Computed values

Formula  Symmetry  System  Method  Calculated band-gap energy [eV]
Zn3Pb2MgTe6  P3m1, No. 156  on the lattice of MgHg2Zn3Te6  HSE12s  0.99